Computed values

Q: What does PBE give for CaEuAl8 (#65) (on the lattice of SrEuAl8)?
A: The magnetization M is 0.69 μB/atom.